First-principles data

At the DFT-PBEsol level, CaIrO4 (P21/c) shows a ΔHf of -1.50 eV per atom. At the OFR2 level, ReMoVSe5Te (Cm) (remark: doubtful: it includes the strain energy of another functional's geometry) shows a ΔHf of -0.57 eV per atom. According to r2SCAN+SOC, ScHf2Zn9 (C2/m) (remark: doubtful: it includes the strain energy of another functional's geometry) has a ΔHf of -0.27 eV per atom. At the AM05 level, In8Bi4SeS3 (C222) (remark: doubtful: it includes the strain energy of another functional's geometry) shows a ΔHf of -0.21 eV per atom. At the WC level, MnVB6 (Cm) (remark: doubtful: it includes the strain energy of another functional's geometry) shows a ΔHf of -0.38 eV per atom. At the MACE-MPA-0 (machine-learned potential) level, V3Se3S (Cm) (remark: doubtful: it relaxed to a cell whose proportions differ from the given one's by over 8%) shows a ΔHf of -0.78 eV per atom. According to rVV10, LiSO3F (lithium fluorosulfonate) (C2/m) has a ΔHf of -1.86 eV per atom. According to DFT (r2SCAN), SrRhSn (P4/nmm) has a ΔHf of -0.68 eV per atom.